When monoclinic TaMo$_{2}$S$_{4}$ (C2/m) is calculated with r2SCAN, the density of states within about 0.2 eV of the Fermi energy is 0.312 states/eV per atom. We ran WC on tetragonal WPt$_{5}$ (P4/mmm) (under 20 GPa) and found that its density of states within about 0.2 eV of the Fermi energy is 1.103 states/eV per atom. We ran r2SCAN-L on orthorhombic Fe$_{5}$Ir (Cmmm) (under 5 GPa) and found that its density of states within about 0.2 eV of the Fermi energy is 0.719 states/eV per atom, its spin polarization near E$_{F}$ is 26.06 % and its highest spin magnetic moment among all atomic sites is 2.603 μ_B. We ran r2SCAN on tetragonal NiAg$_{8}$ (I4/mmm) (remark: doubtful: the k-mesh, or the interpolation on it, may be too coarse) and found that its density of states within about 0.2 eV of the Fermi energy is 0.317 states/eV per atom. When monoclinic B$_{5}$N$_{2}$Sb$_{3}$ (Cm) is calculated with PBEsol, the density of states within about 0.2 eV of the Fermi energy is 0.117 states/eV per atom. When tetragonal Cs$_{2}$TcFCl$_{5}$ (I4mm) is calculated with PBEsol, the density of states within about 0.2 eV of the Fermi energy is 1.587 states/eV per atom, the G$_{H}$ is 5.81 GPa, the VRH Young's modulus is 14.92 GPa, the c$_{11}$ is 17.13 GPa, the c$_{12}$ is 6.11 GPa and the c$_{13}$ is 9.67 GPa. When tetragonal MgFePd$_{6}$ (P4/mmm) is calculated with LDA, the density of states within about 0.2 eV of the Fermi energy is 0.911 states/eV per atom, the spin polarization near E$_{F}$ is -4.41 %, the highest spin magnetic moment among all atomic sites is 3.047 μ_B, the spin-orbit-induced magnetic anisotropy energy (positive for an easy axis) is 0.003 meV/atom, the magnetocrystalline anisotropy energy density (positive for an easy axis) is 0.038 MJ/m³ and the element-resolved orbital moment for the most magnetic element is 0.084 μ_B. We ran LDA on hexagonal InBi (P$\bar{6}$m2) (+2% [0001] uniaxial strain) (remark: doubtful: the k-mesh, or the interpolation on it, may be too coarse) and found that its density of states within about 0.2 eV of the Fermi energy is 0.545 states/eV per atom. When orthorhombic Lu$_{3}$SiN (Cmcm) (using the Y$_{3}$SiN cell parameters) is calculated with r2SCAN, the density of states within about 0.2 eV of the Fermi energy is 0.622 states/eV per atom. We ran rev-vdW-DF2 on monoclinic HfZrTiSe$_{6}$ (Cm) (-1% [100] uniaxial strain) and found that its density of states within about 0.2 eV of the Fermi energy is 0.186 states/eV per atom, its total energy per atom referenced to zero strain is 0.815 meV/atom and its σ$_{uniaxial}$ (tensile > 0) is -1.015 GPa. We ran r2SCAN on trigonal NbTi$_{2}$O$_{6}$ (P$\bar{3}$1m) and found that its density of states within about 0.2 eV of the Fermi energy is 0.505 states/eV per atom, its spin polarization near E$_{F}$ is 79.03 % and its highest spin magnetic moment among all atomic sites is 0.325 μ_B. When hexagonal Zr$_{2}$S (P6$_{3}$/mmc) (under 10 GPa) is calculated with HSE12s, the density of states within about 0.2 eV of the Fermi energy is 0.310 states/eV per atom. We ran SCAN+rVV10 on tetragonal Ni$_{5}$GaP (P4/mmm) (-0.8% equibiaxial strain in (100)) and found that its density of states within about 0.2 eV of the Fermi energy is 0.168 states/eV per atom. We ran HSE06 on hexagonal Pt$_{2}$Al$_{3}$ (P6$_{3}$/mmc) (under 6 GPa) and found that its density of states within about 0.2 eV of the Fermi energy is 0.334 states/eV per atom. We ran BEEF-vdW on NbIr2 (C2/m) (on the lattice of CrIr2) and found that its density of states within about 0.2 eV of the Fermi energy is 0.867 states/eV per atom. When cubic Na$_{2}$TaBr$_{6}$ (Fm$\bar{3}$m) is calculated with LDA, the density of states within about 0.2 eV of the Fermi energy is 0.829 states/eV per atom. When cubic Pd$_{7}$Ge (Fm$\bar{3}$m) (+2.4% biaxial (001) strain at constant perpendicular cell length) is calculated with PBEsol, the density of states within about 0.2 eV of the Fermi energy is 1.364 states/eV per atom, the total energy per atom referenced to zero strain is 19.03 meV/atom and the avg. in-plane stress (+ = tension) is 8.587 GPa. When monoclinic Ta$_{2}$Se$_{3}$ (P2$_{1}$/m) (+1.5% equibiaxial strain in (100)) is calculated with r2SCAN+SOC, the density of states within about 0.2 eV of the Fermi energy is 0.386 states/eV per atom. When tetragonal TiMoRu$_{2}$ (P4/mmm) (-0.8% equibiaxial strain in (100)) is calculated with r2SCAN (remark: doubtful: the average over energy may be far from the value at the Fermi level itself, and can even change the other way), the density of states within about 0.2 eV of the Fermi energy is 0.696 states/eV per atom. We ran HISS on Rh2Pd3Pt3 (C222) and found that its density of states within about 0.2 eV of the Fermi energy is 0.920 states/eV per atom. When cubic MgCoIrSn (F$\bar{4}$3m) (+3% equibiaxial strain in (110)) is calculated with revTPSS, the density of states within about 0.2 eV of the Fermi energy is 0.426 states/eV per atom, the mean carrier speed at the Fermi energy is 5.192 10⁵ m/s, the spin polarization near E$_{F}$ is 34.56 % and the highest spin magnetic moment among all atomic sites is 0.739 μ_B. When SmNi2Sb2 (I4/mmm, #139) is calculated with BEEF-vdW (remark: not the ground state), the density of states within about 0.2 eV of the Fermi energy is 1.828 states/eV per atom, the spin polarization near E$_{F}$ is 72.29 % and the highest spin magnetic moment among all atomic sites is 5.525 μ_B. When tetragonal Hf$_{4}$MoC$_{2}$N$_{3}$ (I4mm) is calculated with OFR2, the density of states within about 0.2 eV of the Fermi energy is 0.371 states/eV per atom. When Ru5CuGa4 (P4/mmm) is calculated with GAM, the density of states within about 0.2 eV of the Fermi energy is 1.144 states/eV per atom.